Computed values

compound  space group  system  functional  remark  result
ReSSe  P-3m1  freestanding sheet, 4 layers thick  PBEsol  -  DOS near EF (about ±0.2 eV) 0.590 states/eV per atom
indium gallium nitride InGa2N3  P63mc  neutral V_N (next to 3 Ga and 1 In), vs. pure elements, 36 atoms/cell  PBE  -  defect formation energy 2.61 eV
HfGe3O8  Cmmm  N_O (site 1 of 3), 12.5% N-doped  TASK  -  total magnetic moment per cell 1 μB; maximum local spin moment 0.390 μB
HfTi2VO8  Cm  -  PBE  doubtful  direction-averaged hole mass mh (harmonic mean) 5.605 m0